Calculated properties

| Crystal | Symmetry | Functional | Remark | Lowest optical phonon at the zone centre (negative if imaginary) [cm⁻¹] |
|---|---|---|---|---|
| In2GeS | I-42d | PET-OMAD-S (machine-learned potential) | - | 44.33 |
| AgSc4Mg | P4/mmm | GGA-PBEsol | - | 88.07 |
| Mg3CaSr2 | P4/mmm | MACE-MPA-0 (machine-learned potential) | - | 62.88 |
| GaInYLa | F-43m | MACE-MPA-0 (machine-learned potential) | - | 98.50 |
| Co2SrGeN | Cmcm | GGA-PBEsol | - | 126.4 |
| Co2RhLa6 | P-31m | PET-OMat-S (machine-learned potential) | - | 43.59 |
| CuAu2Y3Mg3 | P-62m | GGA-PBEsol | - | 76.63 |
| HfSrB2C2 | P-3m1 | PET-MAD-S 1.6 (machine-learned potential) | - | 124.3 |
| Fe5Ti4Zr | P4/mmm | EAM (force field) | - | 77.06 |
| Ni2Ti3Zr2 | C2/m | GGA-PBEsol | - | 88.02 |
| K2N2Cl | C2/m | PET-MAD-S 1.6 (machine-learned potential) | - | 105.8 |
| Ga2In3As4Sb | R3m | GGA-PBEsol | - | 27.36 |
| ZrHfS2Te2 | C2/m | rVV10 | - | 58.23 |
| Ag4ScY | Cmmm | GGA-PBEsol | - | 22.52 |
| ZrNiGe | P4/nmm | PET-OMat-S (machine-learned potential) | - | 109.7 |
| AuPd2La | Pmma | MACE-MPA-0 (machine-learned potential) | - | 22.81 |
| TlBaAs | P3m1 | PET-OMat-S (machine-learned potential) | - | 75.39 |
| Zn2NiFe | P4/mmm | GGA-PBEsol | - | 144.5 |
| Cu8AuNi2 | C2/m | EAM (force field) | - | 88.99 |
| PtIrBaO6 | P312 | GGA-PBEsol | doubtful | 85.51 |
| AgCo3 | P-6m2 | MACE-MPA-0 (machine-learned potential) | - | 54.06 |
| W2Sc2C3 | C2/m | GGA-PBEsol | - | 113.0 |
| MnFe3PtPd | Pmm2 | GGA-PBEsol | doubtful | 78.28 |
| AlInPt2Mg4 | P-6m2 | GGA-PBEsol | - | 55.27 |
| AlV2N | R-3m | PET-OMat-S (machine-learned potential) | - | 164.3 |
| Al3IrTa2 | P6_3/mmc | PET-OMat-S (machine-learned potential) | - | 65.56 |
| Cd4S3Te | Cm | GGA-PBEsol | - | 29.29 |
| Rh2NiAl | Fm-3m | PET-OMat-S (machine-learned potential) | - | 165.8 |
| NiPd4Fe4 | I4/mmm | PET-OMat-S (machine-learned potential) | - | 101.0 |
| Ag6Pd2Pt | C2/m | PET-OMat-S (machine-learned potential) | - | 61.30 |
| AgZr5 | P4/mmm | MEAM (force field) | - | 70.16 |
| Hf2TiRh3 | P4/mmm | PET-MAD-S 1.6 (machine-learned potential) | - | 50.54 |